An O atom (bonded to 2 In and 1 Ga at 1.82 to 2.15 Å) in InGaZnO$_{4}$ (amorphous, low density, 4.75 g/cm³) (defect-free, quenched sample 4) was studied in LAK on r2SCAN geometries (remark: such values missed their lab check; a learned potential made the glass), where its electric quadrupole coupling constant C_Q of the O-17 nucleus equals 4.55 MHz.